Task: estimate the r2SCAN+rVV10//rev-vdW-DF2 result for the reaction of adsorbed MoO₂Br₂ with adsorbed AlH₃ to form adsorbed AlH₃Br and MoO₂Br on Mo(110) (remark: the same calculation in rev-vdW-DF2 missed its lab check; the path may rise further; only an estimate, as no saddle converged).
Answer: activation barrier from the separately adsorbed reactants 0.83 eV

Task: estimate the r2SCAN+rVV10//rev-vdW-DF2 result for the reaction Ru(CH2CHCHCH2)(PhEt)* + O* → Ru(CH2CHCHCH)(PhEt)* + OH* on Ru(0001) (PhEt: ethylbenzene) (remark: the same calculation in rev-vdW-DF2 missed its lab check).
Answer: activation barrier from the separately adsorbed reactants 1.64 eV

Task: estimate the RPBE//rev-vdW-DF2 result for the reaction Rh(MeCp)* + O* → Rh(cyclo[C(CH2)CHCHCHCH])* + OH* on Rh(211).
Answer: activation barrier from the separately adsorbed reactants 1.49 eV

Task: estimate the r2SCAN+rVV10//rev-vdW-DF2 result for the reaction Ir(EtCp)* + O* → Ir(cyclo[C(CHCH3)CHCHCHCH])* + OH* on Ir(211) (remark: the same calculation in rev-vdW-DF2 missed its lab check).
Answer: activation barrier from the separately adsorbed reactants 1.32 eV